Simulation summary

[HSE06//r2SCAN+rVV10] Ge(111), with one H on each top Ge atom, after adsorbing 1.6 O per nm², removal of one surface atom as GeO(g), 1.25 nm² cell (remark: not checked against measurements; an upper bound): removal energy (at the easiest site found, with any ligands taken from the surface) = 4.23 eV
[r2SCAN+rVV10] HBr-covered tetragonal SrTiO₃(001), SrO-terminated, at 9.9 HBr per nm², starting from the bare surface, removal of one surface atom as H2O(g), 1.21 nm² cell (remark: not checked against measurements; a lower structure may exist; a rebuilt layer, which a real surface needn't reach; an upper bound): removal energy (at the easiest site found, with any ligands taken from the surface) = 1.88 eV